r2SCAN+rVV10 run on perovskite-phase SrTiO3, (110) film at -1% biaxial strain, space group Imm2 (remark: not checked against measurements) finished: O contribution to the valence band maximum = 0.98, Ti-projected weight of the conduction band edge = 0.93
a mean-field microkinetic model on rev-vdW-DF2 (worse than guessing on published processes) run on thermal ALD of IrSi on Si-terminated IrSi(011) (axes b < a < c) from Ir(Me-amd)(CO)2, then SiH4, then H2, doses: 10 Pa for 2 s then 100 Pa for 10 s then 100 Pa for 10 s, with 5 s purges, Me-amd: N,N'-dimethylacetamidinate (remark: this model missed its lab check; growth from the precursor alone may be false; the precursor already loosens a ligand as it lands; the model has no sink for the precursor's carbon, so any that stays limits growth; no growth of IrSi, with solid SiC favoured; that may be false, as this functional puts deposition too far uphill) finished: net Ir growth per cycle at 200 °C = 0.11 atoms/nm², net Si growth per cycle at 200 °C = 0.18 atoms/nm²
vdW-DF2 run on ZrCp(NMe2)3 adsorbed on bare Ir(111), coverage 0.98 × 10¹⁴ cm⁻², molecular state (remark: at best metastable, as a reacted form is lower in r2SCAN+rVV10) finished: shortest N(adsorbate)-Ir(surface) bond length = 2.28 Å
r2SCAN+rVV10 run on pseudomorphic Re film on Zr(0001), 3 ML (remark: the slab's magnetism may be an artefact) finished: work function = 4.47 eV, nearest-neighbour distance between first-layer atoms and substrate Zr atoms = 2.79 Å, abs(μ_spin) per atom (Hirshfeld, top layer) = 0.01 Bohr magnetons, εd − EF (top layer) = -1.21 eV
optB88-vdW//r2SCAN+rVV10 run on bare Ru(0001), reaction RuO4 → RuO3* + O* at a full inhibitor layer of pivalic acid (bound by tBuCOOH → C5H9O2* + ½ H2; 3.8 per nm²), less one molecule per cell,, 1.57 nm² cell (remark: not checked against measurements; other bonds change too) finished: energy change of reaction from isolated reactants to adsorbed products = -4.78 eV
PW6B95-D3(BJ)//ωB97X-D3(BJ) run on gas-phase ligand exchange Pt(MeCp)(CH3)3 + BH3 → PtH(MeCp)(CH3)2 + BH2CH3 (remark: not checked against measurements) finished: activation enthalpy at 298 K relative to the separated reactants on the singlet surface = 53.2 kJ mol⁻¹
PBEsol on r2SCAN geometries run on extra La atom in OSG (SiCOH) with a methyl group on every Si, Fermi level in the centre of the gap (remark: not checked against measurements; the glass is a bond-switching model; a higher charge may be more stable) finished: lowest-energy charge state = 1 e
r2SCAN meta-GGA run on zincblende gallium arsenide, C_As center, q = -1 finished: Ga Bader charge averaged over 4 atoms located 2.0 Å from the center of the defect = 0.82 e, As Bader charge averaged over 12 atoms located 3.9 Å from the center of the defect = -0.68 e
DD-RSH-CAM run on alpha-calcium fluoride, S_F center finished: nearest-neighbour S–Ca distance, charge state 0 = 2.61 Å, S displacement from the ideal lattice site, charge state 0 = 0.01 Å, nearest-neighbour S–Ca distance, charge state -1 = 2.52 Å, S displacement from the ideal lattice site, charge state -1 = 0.00 Å
ωB97X-D3(BJ) run on gaseous ZrH3Cl⁻, doublet, anion of: chlorotrihydridozirconium finished: minimum center–ligand bond length r(Zr–H) = 1.922 Å, longest Zr–H distance from the central atom to a ligand = 1.935 Å, Zr–Cl interatomic distance = 2.451 Å, smallest ∠(Cl–Zr–H) = 106 deg, largest ∠Cl–Zr–H = 125 deg, H-Zr-H bond angle (min.) = 101 deg
harmonic transition-state theory on RPBE//rev-vdW-DF2 run on SiIN(CH3)2(ads) → N(CH3)2(ads) + SiI(ads) on TiSi(210) (Si termination, cell axes b < c < a) finished: log10 of the forward rate constant in s⁻¹ at 200 °C = 5.5, log10 of the forward rate constant in s⁻¹ at 300 °C = 6.9, log10 of the forward rate constant in s⁻¹ at 400 °C = 7.9, common logarithm of the rate constant of the back reaction in s⁻¹ per site, at 300 °C and unit coverages = 11.2
harmonic transition-state theory on RPBE//rev-vdW-DF2 run on the reaction CHCHCHC* → CHCHCH* + C* on Si-terminated tetragonal MoSi2(112) (remark: the surface itself rearranges) finished: common logarithm of the rate constant of the back reaction in s⁻¹ per site, at 300 °C and unit coverages = 5.1
r2SCAN meta-GGA run on diamond cubic silicon, (C_Si + H_i) complex, lowest-energy structure taken separately for each charge finished: relaxation volume ΔV_rel of the +1 charge state, Fermi energy at the valence band edge = -9.9 Å^3, defect relaxation volume in charge state +1 at EF = E_CBM = -12.7 Å^3, change in formation energy per unit tensile biaxial strain in the (001) plane for charge state +1 with the Fermi level at the valence band maximum = 76 meV/%, dE_f/dε for uniaxial stress ∥ [110] (ε > 0 in tension, q = +1, EF = E_VBM, min. over orientations) = -4 meV/%, formation energy change per unit tensile strain under [110] uniaxial stress, highest value over orientations, q = +1, EF at the valence band maximum = 75 meV/%
B3LYP-D4/C-PCM run on the intermediate in the aqueous cleavage of the Si-C bond of SiF3-CH(SiH3)2 (a cluster model of SiC or SiCO) by acid hydrolysis with H3O⁺, 3 further explicit waters, etchant at 1 mol/L, associative path; at this point: adduct finished: r(Si–C_leaving) = 1.866 Å, Si–O bond distance (new bond) = 1.699 Å, bond angle between the newly attached and departing groups = 122 deg
LAK on r2SCAN geometries run on amorphous indium gallium zinc oxide with an atomic ratio of In:Ga:Zn = 10:1:1, In atom (bonded to 6 O; to 5 O without the defect; 3.74 Å from the defect) at an O vacancy (charge +2; the missing O was bonded to 4 In; nearest metals In at 2.1 Å, In at 2.3 Å, In at 2.7 Å, In at 2.9 Å and In at 3.2 Å) (remark: such values missed their lab check, which had only other elements; a learned potential made the glass) finished: ¹¹⁵In C_Q = -316 MHz
rev-vdW-DF2 run on free-standing SnO monolayer with Ge at the Sn site (remark: one charge is never the lowest in HSE06 (negative U); such values missed their lab check) finished: (0/+) charge transition level above the VBM = -0.12 eV, donor ionization energy (0/+) = 3.17 eV, position of the +1/0 defect transition level relative to E_vac = -5.70 eV
HSE06 hybrid DFT run on orthorhombic AuLa2 (Pnma), r2SCAN-relaxed structure, b < a < c finished: average Fermi velocity = 4.03 ×10⁵ m/s
r2SCAN meta-GGA run on InGaZnO4 (amorphous, quench rate = 270 K/ps), Zn atom (bonded to 4 O; to 6 O without the defect; 2.03 Å from the defect) at an O vacancy (charge 0; the missing O was bonded to 2 In and 2 Zn; nearest metals In at 1.4 Å, Zn at 2.0 Å, Zn at 2.0 Å, Zn at 3.3 Å and Ga at 3.3 Å) (remark: not checked against measurements; a learned potential made the glass; the structure isn't a minimum in HSE06; includes a lasting rearrangement of the glass; with the core hole its sign may differ) finished: initial-state Zn 1s binding energy relative to the average for zinc in the defect-free film = 0.58 eV, initial-state ΔBE(Zn 1s) vs. the same atom without the defect = 0.76 eV
PBE0-D3(BJ)/SMD//B3LYP-D4 run on aqueous reaction with reactants H2O2 and SiH2(OH)(SiH3) and products H2O and SiH2(OH)(OSiH3), un-ionized molecules at 1 M in pure water, without explicit solvation (remark: checked against only a few measurements) finished: Gibbs free energy of reaction at 25 °C = -510.4 kJ mol⁻¹
RPBE on rescaled rev-vdW-DF2 geometries run on outward N diffusion at NiSi(111) (Ni/Si termination), axes b < a < c, the most weakly bound atom of an adsorbed layer of 5.2 N atoms/nm² (4 per cell), with the others left on the surface, from its most stable site up to 2.15 Å deep to that on the surface (remark: not checked against measurements; the layer reconstructs the surface, and other reconstructions may be lower) finished: overall classical barrier height (ZPE excluded) = 0.33 eV
HSE06 ΔSCF on r2SCAN+rVV10 geometries run on bare (001) surface of monoclinic HfO2, Cl atom (in BCl2; bonded to B, and to Hf of the surface) of reacted BCl3 (split into BCl2 (on Hf and O) and Cl (on Hf)), adsorbed at an areal density of 0.95/nm² (remark: not checked against measurements; the surface is metastable, as it has a lower form; other products may be lower) finished: Cl 2p3/2 BE shift (reference: Cl attached to B in BCl3 vapor) = -1.66 eV
optB88-vdW//r2SCAN+rVV10 run on amorphous Al2O3 with 7.2 OH per nm², carrying the product of O-H* + RuO4 → O-RuO3(OH)*, H2 adsorbed, cell footprint 1.11 nm² (remark: not checked against measurements; one patch of a glass that a learned potential made; the slab has a lower form) finished: adsorption energy of the intact molecule, negative when bound = -0.14 eV
r2SCAN-D4//ωB97X-D3(BJ) run on gas-phase dissociative electron attachment e⁻ + MoO2Cl2(SMe2) → MoO2Cl(SMe2) + Cl⁻ (remark: not checked against measurements) finished: 0 K thermochemical threshold energy = -0.01 eV
r2SCAN+rVV10 run on scandium-doped HfO2 in the polar Pca2_1 phase, Sc on 12.5% of cation sites with compensating V_O on 3.12% of O sites, no applied stress, one quasirandom Hf28Sc4O62 supercell, single-domain homogeneous reversal, Pbcm-mediated, O crossing from one side of the cation planes to the other (remark: not checked against measurements) finished: polarization switching barrier = 163.7 meV per formula unit, energy difference between the reversed and initial states at fixed dopant positions = 7.0 meV per formula unit, half of the polarisation reversal 2P_s along the c-axis = 69.9 μC/cm2
r2SCAN+rVV10 run on 2H-molybdenum disulfide (P63/mmc), Si_S center finished: nearest-neighbour Si–Mo distance, charge state 0 = 2.46 Å, Si displacement from the ideal lattice site, charge state 0 = 0.19 Å, nearest-neighbour Si–Mo distance, charge state -1 = 2.46 Å, Si displacement from the ideal lattice site, charge state -1 = 0.10 Å
PBEsol on r2SCAN+rVV10 geometries run on perovskite-phase CdHfO3, relaxed to zero stress, R3c symmetry, referred to the pseudocubic cell with a ≤ b ≤ c (remark: not checked against measurements) finished: average cadmium Born charge along a = 2.46 e, mean cadmium dynamical effective charge along the b axis = 2.46 e, mean Born effective charge Z*cc of Cd = 2.46 e, average hafnium Born charge along a = 5.68 e, mean hafnium dynamical effective charge along the b axis = 5.68 e, mean Born effective charge Z*cc of Hf = 5.68 e
transition-state theory on optB88-vdW//r2SCAN+rVV10 run on TiN(111), with a full layer of O in the places of the next N, and H on one O in three, reaction O-H* + HfCl4 → O-HfCl3* + HCl, 0.93 nm² cell, gas at 10 Pa (remark: not checked against measurements; other bonds change too) finished: Arrhenius activation energy for desorption of the gaseous product at 250 °C = 0.22 eV, 250 °C desorption rate constant of the gaseous product, as log10(k/s⁻¹) = 12.3
a collision-limit estimate on CCSD(T)//PBE0-D3(BJ) with Lindemann falloff run on gas-phase reaction cyclo[C(CH3)(SiH3)CHCHCHCH] → cyclo[C(SiH3)CHCHCHCH] + CH3 (remark: not checked against measurements) finished: log10 of the upper limit to the rate constant in s⁻¹ at 300 °C in 100 Pa of N2 = -7.9
r2SCAN+rVV10 run on pseudomorphic Ti film on Fe(100) finished: film strain from lattice misfit, fcc (100) at the same volume per atom as the unstrained state (positive for tension) = -1.4 %
harmonic transition-state theory on r2SCAN+rVV10//rev-vdW-DF2 run on the reaction Al(C2H5)I* → AlI* + C2H5* on Al-terminated Al3Ta(110) (remark: the same calculation in rev-vdW-DF2 missed its lab check on barriers; the surface itself rearranges; the saddle has no imaginary mode on a rigid slab) finished: common logarithm of the rate constant of the back reaction in s⁻¹ per site, at 300 °C and unit coverages = 10.9
PBEsol on r2SCAN+rVV10 geometries run on free-standing (101) slab of nonpolar orthorhombic (Pbcn) ZrO2 with 7 cation layers, orientation given in the axes of a 5.0 × 5.6 × 5.2 Å cell, both faces clean (remark: not checked against measurements; the Pbcn crystal isn't quite a minimum) finished: E_surf (mean of both faces) = 1.40 J/m², ΔE vs. bulk monoclinic (P21/c) = 666.8 meV per cation, magnitude of the vacuum-level step across the film = 0.55 eV
r2SCAN+rVV10 run on native cobalt oxide, modelled as wurtzite CoO(0001) with 5.7 bridging OH/nm², H2O adsorbed on a full inhibitor layer of acetic acid (bound by AcOH + OH* → C2H3O2* + H2O; 5.7 per nm²), cell footprint 1.40 nm² finished: shift in the slab cell's dipole moment caused by adsorption (positive end towards vacuum counted as positive) = -0.25 e Å, zero-point energy correction to the adsorption energy = 0.09 eV